Simulation summary

| formula | system | theory | remark | RMS field spread σB of the whole In, Ga and H EPR hyperfine pattern about its center of gravity [mT] | standard deviation σ of the entire In, Ga and H hyperfine pattern in ESR after removing the nucleus with the largest contribution [mT] | spin-density participation ratio normalised to a cell of about 170 atoms |
|---|---|---|---|---|---|---|
| amorphous InGaZnO₄ with a low mass density of 5.53 g cm⁻³ | interstitial H (charge 0; as H on metal; nearest metals Zn at 1.8 Å, Zn at 1.8 Å, Zn at 3.4 Å, Zn at 3.4 Å and Ga at 3.5 Å) | HSE06 on r2SCAN geometries | not checked against measurements; a learned potential made the glass; this form is never the stable one in HSE06 | 18.3 | 3.6 | 0.034 |
| non-crystalline In–Ga–Zn oxide with [In]:[Ga]:[Zn] = 1:4:1 | O vacancy holding one H (charge 0; as H on metal; the missing O was bonded to 3 Ga; nearest metals Ga at 1.8 Å, Ga at 2.0 Å, Ga at 2.3 Å, In at 2.9 Å and Zn at 3.1 Å) | LAK on r2SCAN geometries | not checked against measurements; a learned potential made the glass; the structure isn't a minimum in HSE06; this form is never the stable one in HSE06 | 522.8 | 11.8 | 0.037 |